a 5-layer stack of BN in Ab Bc Cb Ac Ca stacking, sites lettered from the bottom, anions in capitals by rev-vdW-DF2 (remark: not checked against measurements) -> vertical distance between the adjacent surface atomic planes of layers 1 and 2, counted from the bottom 3.273 Å, vertical distance between the adjacent surface atomic planes of layers 2 and 3, counted from the bottom 3.279 Å, vertical distance between the adjacent surface atomic planes of layers 3 and 4, counted from the bottom 3.260 Å, vertical distance between the adjacent surface atomic planes of layers 4 and 5, counted from the bottom 3.284 Å